Computed values

With harmonic transition-state theory on RPBE//rev-vdW-DF2, we obtain for the reaction MoCp2Cl2* + Al(CH3)3* → MoCp2Cl* + Al(CH3)3Cl* on Mo(110) (remark: the barrier may be far too high, as the path may not begin at the reactant's lowest pose; DFT didn't follow the whole path) a log₁₀(k_1/s⁻¹), forward step, per site with θ = 1 for each adsorbed reactant, T = 200 °C of 3.3, a log₁₀(k_1/s⁻¹), forward step, per site with θ = 1 for each adsorbed reactant, T = 300 °C of 4.9 and a log₁₀(k_1/s⁻¹), forward step, per site with θ = 1 for each adsorbed reactant, T = 400 °C of 6.0.
With harmonic transition-state theory on r2SCAN+rVV10//rev-vdW-DF2, we obtain for the reaction Ru(dmbd)(CO)3* → Ru(CH3C(CH)C(CH2)CH3)(CO)3* + H* on Ru(0001) precovered with 7.5 H per nm² (1.59 nm² cell, dmbd: 2,3-dimethylbutadiene) (remark: the same calculation in rev-vdW-DF2 missed its lab check on clean surfaces' barriers; a ligand is bound by another atom than usual; DFT didn't follow the whole path; may be too fast, as any rise to the separated fragments isn't counted) a log10(k_1/s⁻¹), forward step, T = 200 °C of 11.4, a log10(k_1/s⁻¹), forward step, T = 300 °C of 11.8 and a log10(k_1/s⁻¹), forward step, T = 400 °C of 12.1.